v2-sregTM gives Ni2B (I4/mcm) (+2% biaxial strain in the (001) plane) a N(E) within ~0.2 eV of E_F of 0.674 states/eV per atom. r2SCAN+D3(BJ) gives KGeO₆I (P312) (uniaxial [11̄00] strain of +2.4%) (remark: without LO-TO splitting) a top zone-centre optical mode of 722 cm-1. PBEsol gives Pt₂IrSi₃ (P4/mmm) a computed E_g of 0.00 eV. PBEsol gives Mg₂CdPt₃Zn₂ (Immm) a bulk elastic modulus of 137 GPa. r2SCAN predicts that Nb₂Tl (I4/mmm) has a lowest optical phonon frequency at Γ (imaginary shown as negative) of 124.2 cm-1. PBEsol gives Zr₃TaNi₂ (Fmm2) a lowest optical phonon frequency at Γ (imaginary shown as negative) of 106.1 cm-1, an electron-phonon coupling constant λ of 0.466 and an electron mean free path (EMFP) at room temperature of 3.175 nm. HSE06 gives Mg₂LaAs₂ (P3̄m1) a N(E) within ~0.2 eV of E_F of 0.302 states/eV per atom, a Hill shear modulus of 40.69 GPa, a Young's modulus E in the Hill approximation of 101.3 GPa, an elastic stiffness c11 of 115.1 GPa, an elastic stiffness c12 of 40.29 GPa and an elastic stiffness c13 of 44.19 GPa. vdW-DF3-opt1 gives Y6C3Se2S (C2/m) (at 3 GPa) a volume per atom of 18.8 Å^3/atom. r2SCAN gives Sc₄PdNi₂Cu (R3̄m) (+1% equibiaxial strain in (101̄0), other strain components zero) a lowest optical phonon frequency at Γ (imaginary shown as negative) of 70.36 cm-1. TPSS predicts that Al₃BP₃Sb (P3m1) (remark: doubtful: it includes the strain energy of another functional's geometry) has a ΔH_f of -0.12 eV/atom. r2SCAN predicts that Mg₃Hf₂TiIr₃Al₃ (Imm2) ((001) in-plane biaxial strain of +0.75%) has an energy relative to the unstrained structure of 0.959 meV per atom and a ⟨σ_∥⟩ (tension positive) of 1.290 GPa. LDA predicts that ZrSn₃Te₈ (R3̄m) has a lowest optical phonon frequency at Γ (imaginary shown as negative) of 22.92 cm-1. PBEsol gives MgZn5Te6 (P3m1) (-0.8% biaxial strain in the (10-10) plane) a volume per atom of 28.5 Å^3/atom. PET-MAD-S 1.6 (machine-learned potential) predicts that SrLaNS (R3m) (remark: without LO-TO splitting) has a top zone-centre optical mode of 376 cm-1. r2SCAN gives Sc₃Pb (P6₃/mmc) a bulk elastic modulus of 67 GPa. r2SCAN gives Pd₇Zn (Fm3̄m) a bulk resistivity at room temperature of 10.7 μΩ-cm. HSE06 predicts that SnFe₃Ge₂ (P6/mmm) has a volume per atom of 16.7 Å^3/atom. MS1 predicts that Mo₆AlGe (Pm3̄) has a N(E) within ~0.4 eV of E_F of 0.454 states/eV per atom and an enthalpy of mixing ΔH_mix from the Pm3̄n end members Mo₃Ge and Mo₃Al of -13.22 meV per atom. HSE06 gives Cs₆B₂SO₅ (Pm) a computed E_g of 2.14 eV. DD-RSH-CAM gives K₄Cu₄SeS₃ (Imm2) (+2.4% equibiaxial strain in (010), other strain components zero) a computed E_g of 2.02 eV. SCAN+rVV10 predicts that TiSiC2 (R3m) has a computed smallest valence-to-conduction band gap at the same k-point of 1.388 eV. AM05 gives Cs₂Pb₂Cl₅Br (Amm2) an electron effective mass of 0.31 m₀. r2SCAN gives Ge₂Sn₂Si₃C (Amm2) a crystal density of 4.625 g/cm3, an average nearest-neighbor distance of 2.232 angstrom, a lattice constant a of 3.908 angstrom, a b lattice parameter of 7.909 angstrom, a c lattice constant of 11.13 angstrom and an average bond length from Si to its 2 closest atoms of 2.320 angstrom. r2SCAN+D3(BJ) predicts that MgCdZn₂Te₄ (P3m1) has a hole eff. mass (directional harmonic avg.) of 0.338 m₀. PBEsol+D3 gives Na₂SrSiO₄ (I4̄2m) an electron effective mass of 0.41 m₀. HSEsol+SOC gives Rb₂ScInBr₆ (R3̄) a computed smallest valence-to-conduction band gap at the same k-point of 3.294 eV. HSE06 gives Ca₆Te₂Se₃ (C2/m) a ⟨d_NN⟩ (Te site, 6-fold coordination) of 3.126 angstrom. r2SCAN predicts that La₂PSe (P4/mmm) (using the La₂AsSe cell parameters) has a ρ_0λ within the basal plane of 20.65 10⁻¹⁶ Ω m² and a (ρλ)_c of 21.28 10⁻¹⁶ Ω m². PET-OMAD-S (machine-learned potential) gives InGa₃P₂As₂ (P3m1) (pressure: 4 GPa) a lowest optical phonon frequency at Γ (imaginary shown as negative) of 38.01 cm-1. r2SCAN gives Zr₂N₂O (I4/mmm) ((001) in-plane biaxial strain of +0.8%) a lattice constant a of 4.046 angstrom, a c lattice constant of 10.98 angstrom, a crystal density of 4.184 g/cm3, an average nearest-neighbor distance of 2.045 angstrom, a shortest Zr–neighbor distance in the first coordination shell of 1.962 angstrom and a distance from Zr to its farthest first-shell neighbor of 2.169 angstrom. PET-MAD-S 1.6 (machine-learned potential) predicts that InGa3As2Bi2 (Amm2) has a volume per atom of 28.8 Å^3/atom. PBEsol predicts that NbV₂CN₂ (Amm2) (using the NbMo₂CN₂ cell parameters) has a bulk resistivity at room temperature of 49.6 μΩ-cm.